Computed values

HSE06 gives W₂NbZrGe₂ (P4mm) an E_f of -0.33 eV atom⁻¹.
LDA gives Pd4Pt2Ge3 (Amm2) an E_f of -0.53 eV atom⁻¹.
HSE06 predicts that MoIr5 (Cmmm) has an E_f of -0.26 eV atom⁻¹.
PBEsol gives CuCs₄KO₂Se (P4/mmm) an E_f of -1.07 eV atom⁻¹.